{"compound": "Cl-covered Pt(110) at a coverage of 18.4 Cl atoms/nm², starting from the clean surface", "system": "reaction 1/2 Cl2(g) → Cl(surface), in-plane supercell area: 0.87 nm2", "method": "r²SCAN+rVV10", "remark": "this method missed its lab check; a rebuilt layer, which a real surface needn't reach; its electronic state is in doubt; r2SCAN+rVV10's magnetism here may be an artefact", "mean reaction energy (from zero up to this coverage) [eV]": -1.27, "mean reaction energy (from 13.8 per nm² up to this coverage) [eV]": -0.81}
{"compound": "bare (110) face of molybdenum", "system": "reaction [C6H17N2Si]* + Mo(NtBu)2(NMe2)2 → NMe2* + [C6H17N2Si]Mo(NtBu)2(NMe2)* (Mo(NtBu)2(NMe2)2 = bis(tert-butylimido)bis(dimethylamido)molybdenum) at a full inhibitor layer of bis(dimethylamino)dimethylsilane (bound by SiMe2(NMe2)2 → SiC6H17N2* + ½ H2; 2.0 per nm²), 1.54 nm² slab cell, gas phase at 10 Pa", "method": "transition-state theory on optB88-vdW//r²SCAN+rVV10", "remark": "not checked against measurements; a higher saddle may lie on the way; from a constrained structure, not a true saddle; with estimated vibrations", "log10 of the net rate per site in s⁻¹, ignoring competing reactions (150 °C)": -34.9, "log10 of the net rate per site in s⁻¹, ignoring competing reactions (250 °C)": -29.4, "log10 of the net rate per site in s⁻¹, ignoring competing reactions (350 °C)": -25.8}
{"compound": "HfZrO4", "space_group": "Pc", "system": "Ga at the Hf position, net spin moment: 1 μB for charge 0, 0 μB for charge -1", "method": "HSE06 + one-dimensional multiphonon theory", "remark": "the same atoms are lower as another defect; the host also self-traps holes; from an extrapolated curve; near or past the s-wave limit, so it only shows fast capture; such values missed their lab check badly, and real capture can be far faster", "direct multiphonon capture cross-section at 300 K (hole capture at charge -1) [cm²]": 1.5e-13, "direct multiphonon capture cross-section at 150 K (hole capture at charge -1) [cm²]": 2.9e-13, "direct multiphonon capture cross-section at 450 K (hole capture at charge -1) [cm²]": 1e-13, "direct multiphonon capture coefficient at 300 K (hole capture at charge -1) [cm³/s]": 1.1e-06, "activation energy of the capture cross-section near 300 K (hole capture at charge -1) [eV]": -0.03}
{"compound": "Ga(NH2)2 + H channel of gas-phase GaH(NH2)2 dissociation", "method": "CCSD(T)//ωB97X-D3(BJ)", "remark": "not checked against measurements", "bond dissociation energy at 0 K [eV]": 3.59}
{"compound": "dissociation of RuF2Cl2⁻ into RuFCl2 and F⁻ in the gas phase", "method": "ωB97M-V//ωB97X-D3(BJ)", "remark": "not checked against measurements", "dissociation energy at 0 K [eV]": 4.39}
{"compound": "the gas-phase reaction SiHMe(OEt)2 + NH3 → SiMe(NH2)(OEt)2 + H2", "method": "PBE0-D3(BJ)", "reaction enthalpy at 298 K [kJ/mol]": -57.1, "reaction entropy at 298 K and 1 bar [J/(mol K)]": -31}
{"compound": "amorphous SiO2 surface with an OH density of 4.1 nm⁻²", "system": "pentakis(dimethylamido)tantalum adsorbed on a full inhibitor layer of bis(dimethylamino)dimethylsilane (bound by SiMe2(NMe2)2 + H* → SiC4H12N* + C2H7N; 2.1 per nm²), 1.45 nm² periodic slab model", "method": "transition-state theory on HSE06-D3(BJ)//r²SCAN+rVV10", "remark": "not checked against measurements; one patch of a glass that a learned potential made; the slab has a lower form; with estimated vibrations", "Arrhenius activation energy of molecular desorption (250 °C) [eV]": 0.77, "log10 of the rate constant of molecular desorption in s⁻¹ (150 °C)": 10.5, "log10 of the rate constant of molecular desorption in s⁻¹ (250 °C)": 12.3}
{"compound": "alpha-GaN", "system": "Pd at the Ga position", "method": "HSE06 hybrid DFT", "remark": "a charge may not be stable", "highest stable charge [e]": 2, "lowest stable charge [e]": -2}